Computed values

SiAs4Se8 [F-43m] by AMSET (on r²SCAN's bands) -> electron mobility (μe) of the cell's absorber 175.1 cm² V⁻¹ s⁻¹, hole mobility μp in the solar cell 47.2 cm² V⁻¹ s⁻¹
Ca3AsCl3 [Pm-3m] by HSE -> calculated minimum direct band gap 2.76 eV, calculated electronic band gap Eg with SOC included 2.68 eV
Y2Si3O9 [P63/mcm] by HSE -> calculated minimum direct band gap 6.57 eV, calculated electronic band gap Eg with SOC included 6.38 eV
Ag2MnGeS4 [I-4], (101) slab by r²SCAN -> specific surface energy 0.45 J m-2
V5Te8 [C2/m] by r²SCAN+rVV10 -> formation enthalpy -0.56 eV atom⁻¹
L12 Cu3Au [Pm-3m], (221) slab by r²SCAN -> WF 4.70 eV
cubic perovskite SrCrO3 [Pm-3m], (210) surface by r²SCAN -> WF 4.01 eV
Pd5P [C2/m], (023) slab by r²SCAN -> WF 4.94 eV